Calculated properties

We ran DFT (LDA) on CoCu (space group Pm-3m) (at 10 GPa) (remark: doubtful: it includes the strain energy of another functional's geometry) and found that its enthalpy relative to the P-3m1 phase is 222.8 meV per atom.